Relaxed structures from a DFT study of a Si vacancy near the interface of Si3N4 on Si(111)

They can include metastable forms and reference structures, such as a clean host or a free molecule. Learned potentials proposed many of the starting structures, and made any amorphous part.

A periodic cell (H25N83Si171, charge -2), relaxed in r2SCAN:
279
Lattice="11.5491 0 0 0 13.3358 0 -0.9832 0.6514 26.3475" pbc="T T T"
Si 1.581 3.38 0.517
Si 7.391 6.5 0.471
Si 11.11 6.678 0.491
Si 3.582 6.921 0.586
Si 11.198 0.307 0.749
Si 5.24 3.592 0.712
Si 1.759 10.175 0.695
Si 5.661 10.204 0.726
Si 3.468 0.182 0.774
Si 9.308 3.382 1.018
Si 9.291 10.227 0.956
Si 7.455 0.18 1.157
Si 1.603 5.68 1.206
Si 11.286 8.988 1.314
Si 7.438 8.849 1.422
Si 5.402 5.751 1.55
Si 3.657 9.094 1.494
Si 1.548 12.395 1.516
Si 3.451 2.375 1.596
Si 7.22 2.471 1.628
Si 9.284 5.659 1.619
Si 5.432 12.397 1.568
Si 11.285 2.405 1.747
Si 9.396 12.417 1.825
Si 1.61 5.666 3.698
Si 7.391 8.972 3.834
Si 11.27 8.996 3.767
Si 3.506 2.382 3.947
Si 5.444 5.727 3.92
Si 3.586 9.048 3.864
Si 1.582 12.392 3.896
Si 5.428 12.406 3.914
Si 7.31 2.413 3.974
Si 9.283 5.69 3.972
Si 11.243 2.369 4.062
Si 9.365 12.386 4.109
Si 1.641 7.877 4.568
Si 7.36 11.244 4.644
Si 3.492 4.608 4.688
Si 11.251 4.611 4.715
Si 5.468 7.933 4.721
Si 9.334 7.928 4.665
Si 11.275 11.204 4.71
Si 3.519 11.273 4.667
Si 1.614 1.252 4.786
Si 5.418 1.271 4.77
Si 9.256 1.301 4.787
Si 7.34 4.612 4.774
Si 1.648 7.863 6.963
Si 9.291 7.906 7.035
Si 3.53 11.303 7.027
Si 7.34 11.286 7.029
Si 11.25 11.251 7.049
Si 1.605 1.263 7.137
Si 9.24 1.278 7.142
Si 5.425 1.369 7.122
Si 3.57 4.535 7.08
Si 7.249 4.552 7.12
Si 11.205 4.565 7.103
Si 5.449 7.923 7.079
Si 1.631 10.106 7.713
Si 9.282 10.156 7.734
Si 11.244 6.802 7.785
Si 5.428 10.163 7.828
Si 1.603 3.489 7.927
Si 9.204 3.495 7.92
Si 3.549 6.75 7.858
Si 7.353 6.781 7.856
Si 3.549 13.516 7.894
Si 7.292 13.51 7.925
Si 11.199 13.502 7.857
Si 5.399 3.493 8.153
Si 1.606 10.072 10.025
Si -0.317 6.758 10.131
Si 9.268 10.154 10.056
Si 3.608 6.693 10.243
Si 7.271 6.735 10.22
Si 5.415 10.153 10.19
Si -0.364 13.53 10.223
Si 9.051 3.45 10.31
Si 1.503 3.453 10.325
Si 3.489 13.466 10.254
Si 7.271 13.502 10.34
Si -0.342 9.018 10.72
Si 7.369 9.011 10.836
Si 1.571 12.276 10.809
Si 9.259 5.707 10.905
Si 3.493 8.953 10.853
Si 9.265 12.358 10.899
Si 1.614 5.716 11.028
Si 11.04 2.449 11.103
Si 5.365 12.325 11.134
Si 5.458 5.543 11.275
Si 7.196 2.315 11.417
Si 3.043 2.082 11.529
Si 4.949 3.155 12.29
Si -0.251 9.061 13.007
Si 7.46 9.156 13.143
Si 1.623 12.397 13.118
Si 9.406 5.811 13.22
Si 3.506 9.073 13.169
Si 9.386 12.384 13.223
Si 1.864 5.787 13.398
Si -0.257 2.587 13.511
Si 5.403 12.38 13.548
Si 1.765 1.396 13.558
Si 5.72 5.949 13.664
Si 7.67 2.273 13.761
Si 9.39 8.057 13.887
Si -0.22 11.235 13.888
Si 3.884 4.578 13.994
Si 5.519 8.233 14.038
Si 7.455 11.308 14.024
Si 1.575 8.053 14.08
Si 5.486 1.319 14.233
Si -0.179 5.047 14.209
Si 3.39 11.172 14.158
Si 9.665 1.084 14.347
Si 7.693 4.689 14.389
N 2.251 1.388 15.261
N 3.628 3.856 15.544
H 7.633 11.075 15.492
H 2.173 0.438 15.616
N 9.703 8.234 15.613
N 5.476 8.924 15.625
N 0.137 11.194 15.625
H 7.193 2.137 15.819
N -0.499 5.882 15.841
N 1.072 8.437 15.812
N 3.006 10.52 15.828
N 9.944 13.598 15.902
N 4.904 1.235 16.004
H 9.416 9.139 15.977
Si 3.47 2.222 16.117
N 8.132 4.847 16.096
H 6.302 8.719 16.181
Si -0.393 7.627 16.317
Si 1.343 10.123 16.319
Si 4.326 9.667 16.635
H -0.278 3.165 16.669
Si 9.767 5.02 16.662
Si -0.507 12.412 16.667
N 7.241 2.254 16.835
N 10.304 3.391 16.863
Si 4.036 4.357 17.178
Si 8.839 13.366 17.219
Si 6.011 1.156 17.341
Si 7.134 3.945 17.274
N 7.114 13.015 17.285
N 5.63 4.569 17.495
H 3.241 7.695 17.455
H 2.001 5.456 17.583
H 8.212 7.815 17.552
H 3.579 12.455 17.638
N 3.253 2.809 17.744
N 5.249 10.615 17.723
N 9.758 11.924 17.707
N 0.792 13.039 17.653
H 0.837 0.705 17.785
N 3.692 8.55 17.767
N 2.938 5.482 17.971
N 1.014 10.422 18.033
N 10.867 8.172 18.061
Si 6.658 11.528 18.06
N 9.657 5.803 18.2
Si 9.661 2.728 18.296
Si 9.316 7.422 18.418
N 9.412 1.057 18.463
N 7.894 10.372 18.543
N 3.274 12.186 18.567
N 8.192 3.629 18.665
Si 1.605 11.947 18.708
H 10.259 5.41 18.915
N 5.145 1.433 18.978
Si 0.111 9.353 19.048
H 0.199 3.492 19.18
Si 4.507 11.182 19.229
Si 9.289 11.228 19.157
Si 3.747 2.539 19.343
Si 4.456 8.392 19.278
N -0.593 2.925 19.449
N 6.149 8.128 19.366
N 5.951 12.085 19.522
H 7.349 1.065 19.565
Si 3.078 5.565 19.682
Si 7.375 9.26 19.681
H 1.691 1.537 19.914
Si 8.718 0.677 19.961
N 8.495 7.778 20.007
N 10.371 10.159 20.032
N 3.707 7.118 20.093
N 4.056 4.145 20.207
Si 7.799 4.198 20.186
Si 5.601 13.614 20.165
N 6.597 5.424 20.275
N 4.156 9.813 20.275
N 8.628 12.338 20.336
N 2.44 1.984 20.439
N 1.206 9.001 20.364
N 1.516 11.964 20.447
N 1.531 6.098 20.519
Si 6.836 7.02 20.467
Si 2.221 7.676 20.818
H 9.092 7.879 20.836
Si 10.378 3.172 21.014
N 9.283 4.535 20.964
N 9.175 1.831 21.177
N 6.774 3.256 21.236
Si 5.487 4.408 21.189
N 7.22 9.936 21.223
N 4.381 12.947 21.253
Si 1.371 10.49 21.381
N 6.555 0.688 21.582
Si 2.778 12.507 21.615
Si 7.756 11.551 21.718
N 0.344 3.914 21.802
Si 10.228 10.104 21.804
Si 0.674 5.575 21.903
Si 7.608 1.98 21.983
Si 3.782 9.644 22.037
N 6.529 7.36 22.141
Si 2.061 1.977 22.172
N 2.755 10.933 22.345
N 2.758 8.24 22.369
Si 9.425 5.047 22.55
N -0.83 6.206 22.543
N 0.165 10.437 22.537
Si 6.612 8.979 22.552
N 9.131 11.169 22.617
Si 5.488 13.143 22.568
N 2.414 13.69 22.738
N 5.161 4.995 22.843
N 9.619 8.698 22.771
N 6.54 11.902 23.01
H 2.632 5.511 23.069
N 5.09 9.557 23.071
N 0.591 1.921 23.191
N 3.316 2.704 23.223
N 8.043 5.513 23.333
N 1.707 5.89 23.275
N 9.95 3.631 23.434
Si 6.44 6.112 23.384
Si 0.098 3.526 23.506
N 7.807 1.913 23.681
Si 10.489 7.477 23.67
Si 1.989 7.549 23.777
Si 8.913 9.924 23.806
Si 3.278 1.083 24.01
Si 4.37 3.862 23.986
N 4.944 13.915 24.003
N 0.438 8.208 24.14
N 7.294 9.539 24.089
Si 5.95 10.663 24.079
Si 0.204 9.947 24.199
Si 6.34 1.535 24.559
Si 9.114 2.68 24.605
N 5.589 2.999 24.848
Si 0.574 1.702 24.901
N 10.18 10.161 24.918
Si 8.33 5.711 25.021
H 3.923 7.904 25.004
H 2.047 11.163 25.029
N 9.665 6.881 25.14
N 0.627 3.482 25.178
H 6.266 3.673 25.205
N 6.7 6.452 25.155
N 2.953 7.668 25.188
H 4.939 12.256 25.233
H 3.26 5.504 25.329
N 1.131 10.83 25.302
N 2.152 0.986 25.374
N 10.335 1.469 25.363
N 3.839 4.676 25.387
H 10.137 11.073 25.357
N 5.052 11.252 25.384
N 8.514 4.041 25.612
H 7.645 13.334 25.611
N 7.032 0.762 25.866
H 8.129 11.258 25.86

A periodic cell (H25N83Si171, charge -3, net moment 1 μB), relaxed in r2SCAN:
279
Lattice="11.5491 0 0 0 13.3358 0 -0.9832 0.6514 26.3475" pbc="T T T"
Si 1.571 3.383 0.525
Si 7.373 6.511 0.473
Si 11.102 6.694 0.502
Si 3.571 6.923 0.596
Si 5.236 3.599 0.722
Si 1.756 10.184 0.704
Si 5.656 10.199 0.731
Si 3.468 0.189 0.779
Si 11.194 0.317 0.754
Si 9.299 3.375 1.019
Si 9.29 10.234 0.972
Si 7.447 0.176 1.165
Si 1.596 5.683 1.206
Si 11.289 8.993 1.322
Si 7.44 8.848 1.421
Si 3.654 9.097 1.494
Si 1.548 12.403 1.515
Si 3.448 2.379 1.595
Si 7.217 2.467 1.625
Si 9.272 5.658 1.6
Si 5.397 5.756 1.553
Si 5.428 12.393 1.569
Si 11.281 2.409 1.748
Si 9.399 12.427 1.823
Si 1.608 5.664 3.696
Si 7.389 8.973 3.832
Si 11.268 8.999 3.767
Si 3.504 2.384 3.943
Si 5.441 5.729 3.92
Si 3.584 9.05 3.863
Si 1.581 12.395 3.893
Si 5.428 12.406 3.913
Si 7.309 2.414 3.968
Si 9.284 5.688 3.954
Si 11.241 2.37 4.062
Si 9.362 12.387 4.108
Si 1.642 7.874 4.558
Si 7.361 11.239 4.633
Si 3.496 4.609 4.681
Si 11.25 4.61 4.703
Si 5.468 7.933 4.713
Si 9.337 7.926 4.651
Si 11.276 11.203 4.699
Si 3.521 11.274 4.659
Si 1.616 1.253 4.776
Si 5.42 1.269 4.757
Si 9.257 1.301 4.777
Si 7.345 4.611 4.757
Si 1.649 7.86 6.952
Si 9.292 7.902 7.022
Si 11.252 11.249 7.039
Si 3.532 11.302 7.018
Si 7.344 11.284 7.018
Si 1.607 1.262 7.127
Si 9.243 1.278 7.132
Si 5.429 1.367 7.111
Si 3.577 4.532 7.073
Si 7.253 4.55 7.106
Si 11.209 4.565 7.091
Si 5.451 7.921 7.071
Si 1.634 10.103 7.702
Si 9.285 10.151 7.722
Si 3.552 6.747 7.846
Si 7.355 6.777 7.843
Si 11.247 6.8 7.774
Si 5.432 10.162 7.817
Si 11.203 13.499 7.844
Si 1.607 3.487 7.915
Si 9.209 3.494 7.908
Si 3.553 13.516 7.882
Si 7.297 13.508 7.913
Si 5.408 3.489 8.149
Si 1.611 10.073 10.014
Si 9.271 10.151 10.046
Si -0.315 6.759 10.122
Si 3.606 6.694 10.233
Si 7.277 6.729 10.207
Si 5.42 10.152 10.179
Si -0.36 13.527 10.212
Si 3.496 13.469 10.244
Si 9.06 3.447 10.299
Si 1.506 3.452 10.314
Si 7.274 13.504 10.329
Si -0.337 9.018 10.713
Si 3.498 8.954 10.846
Si 7.372 9.006 10.826
Si 1.579 12.277 10.801
Si 9.265 5.704 10.9
Si 9.268 12.357 10.89
Si 1.615 5.715 11.022
Si 11.047 2.445 11.095
Si 5.37 12.325 11.127
Si 5.457 5.552 11.274
Si 7.201 2.32 11.405
Si 3.051 2.086 11.518
Si 4.953 3.189 12.255
Si -0.248 9.063 13.001
Si 7.463 9.153 13.135
Si 1.629 12.4 13.111
Si 9.409 5.809 13.217
Si 3.509 9.072 13.163
Si 9.389 12.384 13.215
Si 1.865 5.787 13.394
Si -0.252 2.583 13.504
Si 5.409 12.38 13.543
Si 1.775 1.401 13.551
Si 5.721 5.948 13.665
Si 7.666 2.272 13.755
Si 9.394 8.056 13.881
Si -0.216 11.238 13.882
Si 3.884 4.576 13.988
Si 5.522 8.235 14.034
Si 7.46 11.305 14.017
Si 1.576 8.054 14.076
Si 5.48 1.32 14.229
Si -0.178 5.045 14.208
Si 3.394 11.173 14.152
Si 9.664 1.085 14.342
Si 7.696 4.687 14.388
N 2.251 1.392 15.26
N 3.634 3.857 15.542
H 7.638 11.073 15.486
H 2.172 0.441 15.612
N 9.704 8.233 15.609
N 5.479 8.929 15.622
N 0.137 11.196 15.622
H 7.195 2.138 15.82
N -0.496 5.882 15.844
N 1.073 8.438 15.81
N 3.007 10.521 15.825
N 9.943 13.602 15.901
N 4.904 1.231 16.007
H 9.419 9.14 15.971
Si 3.474 2.222 16.115
N 8.137 4.844 16.097
H 6.308 8.73 16.175
Si -0.392 7.628 16.315
Si 1.343 10.124 16.316
Si 4.327 9.669 16.631
H -0.274 3.163 16.676
Si 9.771 5.02 16.666
Si -0.509 12.413 16.664
N 7.241 2.254 16.836
N 10.311 3.394 16.879
Si 4.038 4.358 17.176
Si 8.84 13.372 17.22
Si 6.011 1.157 17.341
Si 7.137 3.945 17.277
N 7.116 13.016 17.285
N 5.633 4.57 17.495
H 3.243 7.696 17.453
H 2.003 5.455 17.581
H 8.214 7.818 17.551
H 3.577 12.455 17.632
N 3.255 2.811 17.742
N 5.249 10.617 17.72
N 9.757 11.927 17.706
N 0.791 13.04 17.651
H 0.836 0.706 17.781
N 3.695 8.551 17.763
N 2.939 5.483 17.97
N 1.013 10.423 18.031
N 10.866 8.175 18.059
Si 6.658 11.53 18.058
N 9.656 5.805 18.203
Si 9.665 2.731 18.311
Si 9.316 7.425 18.419
N 9.413 1.059 18.467
N 7.893 10.373 18.542
N 3.272 12.187 18.563
N 8.192 3.631 18.671
Si 1.604 11.948 18.706
H 10.243 5.407 18.927
N 5.143 1.435 18.978
Si 0.11 9.356 19.047
H 0.196 3.49 19.208
Si 4.506 11.184 19.227
Si 9.287 11.231 19.157
Si 3.745 2.542 19.344
Si 4.455 8.393 19.277
N 6.149 8.128 19.366
N -0.599 2.926 19.473
N 5.948 12.088 19.518
H 7.345 1.067 19.56
Si 3.075 5.567 19.684
Si 7.373 9.261 19.681
H 1.697 1.527 19.915
Si 8.711 0.68 19.963
N 8.495 7.78 20.007
N 10.37 10.162 20.03
N 3.703 7.121 20.09
N 4.054 4.148 20.207
Si 7.796 4.199 20.193
Si 5.597 13.616 20.164
N 6.594 5.425 20.276
N 4.154 9.815 20.272
N 8.623 12.34 20.334
N 2.438 1.99 20.438
N 1.204 9.004 20.363
N 1.515 11.967 20.444
N 1.529 6.101 20.523
Si 6.835 7.021 20.47
Si 2.219 7.679 20.821
H 9.091 7.883 20.837
Si 10.369 3.174 21.04
N 9.277 4.542 20.973
N 9.164 1.831 21.181
N 6.769 3.257 21.241
Si 5.484 4.412 21.196
N 7.216 9.938 21.22
N 4.377 12.946 21.248
Si 1.369 10.493 21.381
N 6.551 0.687 21.579
Si 2.775 12.512 21.614
Si 7.752 11.553 21.719
N 0.349 3.918 21.812
Si 10.226 10.109 21.805
Si 0.673 5.579 21.913
Si 7.6 1.979 21.99
Si 3.781 9.647 22.036
N 6.529 7.361 22.141
Si 2.055 1.985 22.174
N 2.754 10.936 22.341
N 2.759 8.245 22.368
N 0.163 10.447 22.537
Si 9.418 5.053 22.562
N -0.831 6.207 22.553
Si 6.611 8.981 22.553
N 9.127 11.174 22.614
Si 5.482 13.144 22.567
N 2.411 13.695 22.733
N 5.158 5 22.845
N 9.618 8.704 22.768
N 6.534 11.904 23.008
H 2.636 5.521 23.073
N 5.089 9.56 23.067
N 0.586 1.92 23.192
N 3.311 2.709 23.222
N 1.711 5.9 23.277
N 9.942 3.618 23.42
N 8.043 5.522 23.352
Si 6.439 6.117 23.395
Si 0.093 3.524 23.513
N 7.801 1.904 23.685
Si 10.488 7.485 23.676
Si 1.99 7.557 23.782
Si 8.911 9.929 23.807
Si 3.271 1.087 24.012
Si 4.367 3.865 23.991
N 4.936 13.918 23.996
N 0.439 8.219 24.132
N 7.292 9.543 24.085
Si 5.946 10.665 24.082
Si 0.203 9.957 24.203
Si 6.333 1.531 24.565
Si 9.108 2.676 24.61
N 5.588 2.999 24.843
Si 0.567 1.7 24.905
N 10.178 10.165 24.914
H 3.924 7.895 25.02
H 2.045 11.17 25.04
Si 8.326 5.725 25.051
N 9.665 6.9 25.142
N 0.617 3.482 25.18
H 6.262 3.67 25.209
N 6.687 6.464 25.155
N 2.947 7.675 25.194
H 4.944 12.256 25.245
H 3.246 5.497 25.335
N 1.126 10.841 25.305
N 2.149 0.989 25.374
N 10.331 1.465 25.36
N 3.836 4.676 25.391
H 10.13 11.063 25.378
N 5.043 11.249 25.383
N 8.514 4.038 25.611
H 7.634 13.324 25.619
N 7.009 0.744 25.868
H 8.126 11.255 25.871

A periodic cell (H25N83Si171, charge -4), relaxed in r2SCAN:
279
Lattice="11.5491 0 0 0 13.3358 0 -0.9832 0.6514 26.3475" pbc="T T T"
Si 1.563 3.384 0.531
Si 7.36 6.522 0.476
Si 11.101 6.71 0.51
Si 3.562 6.924 0.604
Si 5.236 3.604 0.73
Si 1.756 10.192 0.711
Si 5.651 10.194 0.735
Si 3.471 0.194 0.784
Si 11.19 0.323 0.758
Si 9.292 3.364 1.019
Si 9.292 10.237 0.983
Si 7.439 0.17 1.172
Si 1.59 5.685 1.207
Si 11.294 8.997 1.329
Si 7.441 8.848 1.423
Si 3.651 9.097 1.496
Si 1.55 12.41 1.514
Si 3.446 2.385 1.596
Si 7.214 2.461 1.624
Si 9.265 5.653 1.576
Si 5.394 5.763 1.557
Si 5.423 12.387 1.572
Si 11.277 2.408 1.75
Si 9.4 12.433 1.824
Si 1.607 5.662 3.697
Si 7.388 8.972 3.832
Si 11.267 9.001 3.768
Si 3.504 2.386 3.944
Si 5.441 5.729 3.921
Si 9.287 5.684 3.936
Si 3.582 9.051 3.865
Si 1.583 12.397 3.892
Si 5.43 12.406 3.915
Si 7.31 2.413 3.965
Si 11.24 2.371 4.064
Si 9.362 12.388 4.109
Si 1.641 7.872 4.553
Si 9.339 7.923 4.642
Si 7.364 11.236 4.63
Si 3.499 4.61 4.681
Si 7.351 4.611 4.746
Si 11.251 4.609 4.698
Si 5.468 7.932 4.71
Si 11.279 11.203 4.694
Si 3.523 11.274 4.656
Si 1.618 1.254 4.772
Si 5.422 1.268 4.751
Si 9.258 1.302 4.772
Si 1.651 7.856 6.948
Si 9.294 7.897 7.015
Si 11.258 11.248 7.035
Si 3.535 11.3 7.014
Si 7.349 11.281 7.014
Si 1.61 1.259 7.124
Si 9.247 1.276 7.128
Si 5.433 1.365 7.106
Si 3.586 4.527 7.073
Si 7.26 4.549 7.096
Si 11.216 4.564 7.085
Si 5.453 7.918 7.069
Si 1.64 10.1 7.696
Si 9.291 10.147 7.717
Si 3.555 6.744 7.84
Si 7.36 6.773 7.835
Si 11.251 6.798 7.77
Si 5.437 10.159 7.812
Si 11.207 13.494 7.836
Si 1.615 3.485 7.911
Si 9.216 3.493 7.902
Si 3.558 13.515 7.875
Si 7.302 13.505 7.908
Si 5.422 3.485 8.15
Si 1.618 10.074 10.01
Si 9.277 10.149 10.041
Si -0.311 6.758 10.119
Si 3.608 6.695 10.228
Si 7.283 6.722 10.201
Si 5.427 10.152 10.175
Si -0.354 13.524 10.205
Si 3.506 13.473 10.238
Si 9.072 3.441 10.293
Si 1.514 3.452 10.308
Si 7.282 13.506 10.324
Si -0.331 9.018 10.71
Si 3.505 8.954 10.842
Si 7.378 9 10.819
Si 1.588 12.28 10.795
Si 9.272 5.699 10.899
Si 9.275 12.353 10.885
Si 1.618 5.714 11.021
Si 11.06 2.441 11.092
Si 5.38 12.325 11.123
Si 5.459 5.555 11.273
Si 7.206 2.327 11.39
Si 3.057 2.089 11.512
Si 4.957 3.212 12.231
Si -0.244 9.064 12.998
Si 7.467 9.147 13.129
Si 1.636 12.402 13.107
Si 9.412 5.804 13.217
Si 3.513 9.07 13.16
Si 9.394 12.383 13.209
Si 1.863 5.786 13.395
Si 1.785 1.406 13.544
Si -0.243 2.58 13.497
Si 5.415 12.377 13.54
Si 7.665 2.271 13.746
Si 5.717 5.941 13.666
Si 9.398 8.052 13.878
Si -0.209 11.239 13.877
Si 3.876 4.567 13.984
Si 5.526 8.23 14.031
Si 7.466 11.3 14.012
Si 1.578 8.056 14.073
Si 3.399 11.17 14.147
Si 5.478 1.318 14.227
Si -0.177 5.041 14.211
Si 9.666 1.085 14.335
Si 7.697 4.684 14.387
N 2.255 1.39 15.259
N 3.637 3.855 15.546
H 7.646 11.069 15.482
H 2.187 0.435 15.601
N 9.708 8.236 15.608
N 5.482 8.928 15.619
N 0.14 11.198 15.62
H 7.201 2.139 15.822
N 1.076 8.441 15.811
N 3.01 10.521 15.825
N -0.494 5.887 15.852
N 9.946 13.605 15.901
N 4.905 1.226 16.011
H 9.426 9.146 15.963
Si 3.477 2.22 16.114
N 8.141 4.841 16.099
H 6.312 8.732 16.172
Si -0.39 7.631 16.315
Si 1.346 10.126 16.313
Si 4.331 9.669 16.628
H -0.272 3.164 16.68
Si 9.774 5.023 16.67
Si -0.507 12.416 16.66
N 7.243 2.255 16.839
N 10.318 3.4 16.897
Si 4.04 4.356 17.178
Si 8.845 13.377 17.221
Si 6.013 1.157 17.342
Si 7.141 3.945 17.28
N 7.121 13.018 17.286
N 5.635 4.569 17.499
H 3.245 7.698 17.452
H 2.005 5.457 17.581
H 8.218 7.826 17.552
H 3.579 12.452 17.627
N 0.794 13.041 17.648
N 3.256 2.81 17.744
N 5.252 10.617 17.718
N 9.761 11.931 17.706
H 0.858 0.708 17.761
N 3.699 8.552 17.762
N 2.94 5.481 17.974
N 1.015 10.425 18.03
N 10.867 8.18 18.06
Si 6.662 11.532 18.056
N 9.651 5.809 18.207
Si 9.67 2.736 18.325
Si 9.318 7.43 18.421
N 9.416 1.062 18.471
N 7.895 10.375 18.542
N 3.275 12.187 18.558
N 8.193 3.632 18.679
Si 1.607 11.95 18.703
H 10.217 5.402 18.943
N 5.144 1.438 18.98
Si 0.111 9.36 19.048
H 0.19 3.498 19.235
Si 4.508 11.185 19.224
Si 9.289 11.235 19.157
Si 3.745 2.544 19.346
Si 4.457 8.394 19.277
N 6.151 8.128 19.367
N -0.604 2.93 19.496
N 5.949 12.09 19.515
H 7.343 1.067 19.555
Si 3.074 5.568 19.687
Si 7.375 9.262 19.682
H 1.691 1.539 19.914
Si 8.709 0.683 19.965
N 8.498 7.784 20.009
N 10.372 10.168 20.03
N 3.702 7.123 20.089
N 4.055 4.15 20.21
Si 7.796 4.2 20.201
Si 5.598 13.616 20.163
N 6.593 5.426 20.279
N 4.156 9.817 20.269
N 8.622 12.343 20.333
N 2.436 1.994 20.438
N 1.205 9.007 20.364
N 1.517 11.969 20.441
N 1.529 6.102 20.53
Si 6.837 7.022 20.474
Si 2.22 7.681 20.824
H 9.092 7.889 20.839
N 9.272 4.549 20.986
Si 10.362 3.177 21.067
N 9.156 1.831 21.186
N 6.766 3.258 21.247
Si 5.483 4.415 21.203
N 7.217 9.941 21.219
N 4.377 12.945 21.244
Si 1.37 10.497 21.381
N 6.55 0.685 21.576
Si 2.775 12.516 21.613
Si 7.75 11.555 21.719
N 0.353 3.921 21.823
Si 10.228 10.115 21.806
Si 0.675 5.583 21.925
Si 7.595 1.978 21.997
Si 3.784 9.65 22.035
N 6.534 7.363 22.142
Si 2.052 1.99 22.177
N 2.757 10.94 22.338
N 2.763 8.249 22.368
N 0.165 10.457 22.536
Si 9.412 5.059 22.579
N -0.83 6.208 22.565
Si 6.614 8.983 22.554
N 9.127 11.18 22.613
Si 5.48 13.145 22.566
N 2.411 13.699 22.73
N 5.157 5.005 22.848
N 9.622 8.711 22.765
N 6.532 11.905 23.006
H 2.642 5.531 23.076
N 5.092 9.563 23.064
N 0.583 1.916 23.193
N 3.308 2.713 23.222
N 1.717 5.909 23.281
N 9.937 3.605 23.41
N 8.045 5.533 23.376
Si 6.44 6.123 23.406
Si 0.089 3.519 23.52
N 7.798 1.894 23.689
Si 10.491 7.494 23.682
Si 1.994 7.565 23.787
Si 8.913 9.934 23.808
Si 3.269 1.09 24.014
Si 4.366 3.867 23.995
N 4.932 13.921 23.989
N 0.445 8.23 24.125
N 7.294 9.547 24.083
Si 5.945 10.667 24.084
Si 0.207 9.967 24.205
Si 6.329 1.526 24.569
Si 9.104 2.671 24.617
N 5.589 2.999 24.838
Si 0.564 1.692 24.909
N 10.18 10.172 24.91
H 3.929 7.876 25.035
H 2.048 11.177 25.048
Si 8.322 5.743 25.089
N 9.668 6.922 25.145
N 0.61 3.479 25.183
H 6.265 3.667 25.209
N 6.672 6.481 25.156
N 2.946 7.681 25.2
H 3.233 5.488 25.339
N 1.125 10.853 25.307
H 4.954 12.257 25.256
N 2.151 0.991 25.375
N 10.329 1.458 25.359
N 3.833 4.675 25.394
H 10.128 11.06 25.393
N 5.038 11.248 25.382
N 8.515 4.033 25.612
H 7.628 13.317 25.625
N 6.988 0.725 25.869
H 8.125 11.252 25.878
